sX-LDA predicts that monoclinic Ag<sub>2</sub>AlGaS<sub>4</sub> (space group C2) has a theoretical band gap E<sub>g</sub> of 2.49 eV.
DFT-PBEsol gives orthorhombic In<sub>2</sub>BiS<sub>4</sub> (space group Imma) a theoretical band gap E<sub>g</sub> of 0.00 eV.
DFT (LDA) gives tetragonal Sr<sub>2</sub>CuWO<sub>6</sub> (strontium copper tungstate) (space group I4/m) a theoretical band gap E<sub>g</sub> of 0.00 eV.
HSEsol predicts that monoclinic In<sub>3</sub>Al<sub>2</sub>P<sub>3</sub>Sb<sub>2</sub> (space group Cm) has a theoretical band gap E<sub>g</sub> of 1.12 eV.